Calculated properties

Al4Hf3C6 (aluminum hafnium carbide) (R-3m, No. 166) (+0.75% biaxial strain in the (0001) plane) was studied in r²SCAN (remark: doubtful: the k-mesh, or the interpolation on it, may be too coarse), where its density of states within about 0.4 eV of the Fermi level equals 0.130 states/eV per atom.
Ti2HfCN2 (P3m1) was studied in r²SCAN, where its density of states within about 0.4 eV of the Fermi level equals 0.329 states/eV per atom.
the Mn-Au compound MnAu (C2/m, No. 12) (-1.5% biaxial strain in the (100) plane) was studied in PBEsol, where its density of states within about 0.4 eV of the Fermi level equals 0.782 states/eV per atom and its largest spin moment on one atom equals 3.429 μB. Experimentally, unstrained MnAu (phase not stated) has an ordered moment of 4.6 μB (for Mn, neutron diffraction).
W3Ti4MoSi8 (Pm) was studied in LDA, where its density of states within about 0.4 eV of the Fermi level equals 0.620 states/eV per atom.